Ce2ZrO6 in C2/c, monoclinic was studied in r²SCAN, where its net spin moment equals 0.00 μ_B/atom.